Simulation summary

Task: estimate the PET-MAD-S 1.6 (machine-learned potential) result for ScSnF5 [#71].
Answer: incompressibility 71 GPa

Task: estimate the PET-OMat-S (machine-learned potential) result for Hf5Tl2N3 [#166].
Answer: incompressibility 151 GPa

Task: estimate the PBEsol result for Cs2NaBi [P63/mmc].
Answer: incompressibility 11 GPa

Task: estimate the PET-OMat-S+D3(BJ) (machine-learned potential) result for Cd3Mg3S2Te4 [#6].
Answer: incompressibility 42 GPa

Task: estimate the PBEsol result for Sn2BO3Br [P321].
Answer: incompressibility 37 GPa

Task: estimate the SevenNet-0 (machine-learned potential) result for Zn4Se3S [P-43m].
Answer: incompressibility 61 GPa

Task: estimate the MACE-MPA-0 (machine-learned potential) result for Al5CoPd3Pt [#25].
Answer: incompressibility 168 GPa

Task: estimate the r²SCAN result for SrWO4 [#141] (on the lattice of BaWO4).
Answer: incompressibility 29 GPa
When unstrained SrWO4 (I41/a) is measured, the bulk modulus is 64 GPa.

Task: estimate the PET-MAD-S 1.6 (machine-learned potential) result for CsRbAgBi [#40].
Answer: incompressibility 15 GPa

Task: estimate the MACE-MPA-0 (machine-learned potential) result for Ru3GaGe2 [#191].
Answer: incompressibility 152 GPa

Task: estimate the HSE06 result for Ba5Mg [#65].
Answer: incompressibility 9 GPa

Task: estimate the PBEsol result for Mn2SbBi [#166].
Answer: incompressibility 63 GPa

Q: What does r²SCAN give for RhNi7 [#225]?
A: The incompressibility is 223 GPa.

Task: estimate the MACE-MPA-0 (machine-learned potential) result for NiCu7 [#139].
Answer: incompressibility 137 GPa

Q: What does r²SCAN give for LaCdPb [#186]?
A: The incompressibility is 52 GPa.

Q: What does PBEsol give for CsGeF3 [#161]?
A: The incompressibility is 13 GPa.

Q: What does r²SCAN give for Ta4V5 [#164] (on the lattice of Ta4Nb5) (remark: doubtful)?
A: The incompressibility is 79 GPa.

Q: What does PET-OMat-S (machine-learned potential) give for CrPt12Zn3 [P4/mmm]?
A: The incompressibility is 172 GPa.

Q: What does PBEsol give for AgRa2ReO6 [#225]?
A: The incompressibility is 103 GPa.

Q: What does PBEsol give for Mo3Pt5 [#55]?
A: The incompressibility is 293 GPa.

Q: What does PET-MAD-S 1.6 (machine-learned potential) give for Ta6C3N [#146]?
A: The incompressibility is 235 GPa.

Task: estimate the PBEsol result for LiInGeS4 [I-4].
Answer: incompressibility 27 GPa

Q: What does PET-MAD-S 1.6 (machine-learned potential) give for Hg3Mg3SSe5 [#156]?
A: The incompressibility is 48 GPa.

Q: What does MACE-MPA-0 (machine-learned potential) give for Ta3WB3 [#160]?
A: The incompressibility is 248 GPa.

Task: estimate the vdW-DF2 result for MnNiF6 [R-3].
Answer: incompressibility 41 GPa

Q: What does PET-MAD-S 1.6 (machine-learned potential) give for Cd6BeS3Te4 [R3m]?
A: The incompressibility is 47 GPa.

Q: What does HSEsol give for Mn6C [#162]?
A: The incompressibility is 362 GPa.

Task: estimate the Stillinger-Weber (force field) result for Cd4HgZnSe6 [#156].
Answer: incompressibility 55 GPa

Q: What does r²SCAN give for CaLaRu4Ge4 [P4/mmm]?
A: The incompressibility is 117 GPa.

Q: What does PET-OMat-S (machine-learned potential) give for Cd3Sn2Se3TeS [Cm]?
A: The incompressibility is 22 GPa.

Q: What does PET-OMat-S (machine-learned potential) give for VIr4Ni3 [#139]?
A: The incompressibility is 267 GPa.

Q: What does PET-OMat-S (machine-learned potential) give for BaMoPO6 [P-31c]?
A: The incompressibility is 111 GPa.